First-principles data

Q: What does PBEsol on HSE06 geometries give for Bi substituting for Al in sapphire (aluminum(III) oxide) (charge -1, spin 1/2, about C3 symmetry, nucleus: Al with 6 O at 1.91 to 1.93 Å, 3.12 Å from the atom with the most spin)?
A: The quadrupole coupling eQVzz/h of ²⁷Al is 1.78 MHz and the net spin on the atom (in its Voronoi cell) is 0.001 electrons.

Q: What does PBEsol on HSE06 geometries give for the Li–B complex (Li_{Al}–B_{Al}) in wurtzite aluminium nitride (space group P6_3mc) (charge -1, spin 1/2, about C1 symmetry, nucleus: Al with 4 N at 1.88 to 1.93 Å, 4.31 Å from the atom with the most spin)?
A: The quadrupole coupling eQVzz/h of ²⁷Al is 2.82 MHz and the net spin on the atom (in its Voronoi cell) is 0.011 electrons.